First-principles data

| formula | symmetry | functional | energy of mixing from ZrPtSi and ZrPtGe in the Pnma structure [meV/atom] |
|---|---|---|---|
| Zr₄Pt₄SiGe₃ | Pm, monoclinic | DFT-PBEsol | -2.704 |
| Zr₄Pt₄Si₃Ge | Pm, monoclinic | DFT-r2SCAN | -2.788 |